First-principles data

Task: estimate the PBEsol result for CuAu-I ordered In₀.₅Ga₀.₅As.
Answer: lattice constant a 4.148 Å, lattice constant c 5.904 Å, density 5.465 g/cm³ and mean distance to the nearest neighbour 2.514 Å

Q: What does LDA give for Hf₃O₈W (P2/m)?
A: The formation energy is -3.45 eV per atom.

Q: What does PET-OMat-S (machine-learned potential) give for AlB2-type ZrB2 (P6/mmm)?
A: The lowest optical phonon at the zone centre (negative if imaginary) is 449.4 cm⁻¹.

Task: estimate the r2SCAN result for In₃N₈Sc₂Y₃ (Cm) ((010) biaxial strain, ε_∥ = +3%, ε_⊥ = 0).
Answer: mean distance to the nearest neighbour 2.362 Å, shortest distance from In to its first shell of neighbours 2.345 Å and longest distance from In to its first shell of neighbours 2.498 Å

Task: estimate the r2SCAN result for a nanosheet of GeSSe (biaxial in-plane strain ε = -1.6%).
Answer: calculated smallest direct gap 1.004 eV

Task: estimate the PBE result for C₅Ge₃Si₅Sn₃ (R3m) ((0001) in-plane biaxial strain of +4.5%).
Answer: volume 18.0 Å³ per atom

Task: estimate the revPBE result for Sn2SSe (Pmm2) (remark: doubtful: it includes the strain energy of another functional's geometry).
Answer: formation energy -0.35 eV per atom

Task: estimate the r²SCAN+rVV10 result for ordered InSe₀.₅S₀.₅ (P6̄m2).
Answer: volume 28.0 Å³ per atom

Task: estimate the GFN1-xTB (tight binding) result for SnSi3C4 (Amm2) (+1.5% uniaxial strain along [001]).
Answer: volume 11.7 Å³ per atom

Task: estimate the PBEsol result for Cs₄S₅V₂ (Cm) ((010) in-plane biaxial strain of -0.8%).
Answer: volume 39.3 Å³ per atom

Q: What does HSE06@PBE give for MgZrF6 (Fm-3m) (at 5 GPa)?
A: The calculated smallest direct gap is 9.678 eV.

Q: What does PBE give for InO₃Sc (P3m1) (remark: doubtful: it includes the strain energy of another functional's geometry)?
A: The formation energy is -2.45 eV per atom.

Q: What does HSE06@PBE give for cadmium dolomite (Mg₀.₅Cd₀.₅CO₃) (under +5.4% shear between [11̄00] and [0001])?
A: The calculated smallest direct gap is 6.027 eV.

Task: estimate the PBE result for ordered Ga₀.₃₇₅Al₀.₆₂₅As (P3m1) (P3m1-ordered, unlike-pair fraction 25%).
Answer: calculated band gap 0.85 eV

Task: estimate the PBE+rVV10L result for 2H-tungsten ditelluride ((0001) biaxial strain, ε_∥ = -4.5%, ε_⊥ = 0).
Answer: energy relative to the unstrained cell 56.67 meV/atom and mean in-plane stress, positive in tension -8.767 GPa

Q: What does PBEsol give for Rb3CrBr6 (I4/mmm)?
A: The net magnetic moment is 0.30 μB per atom.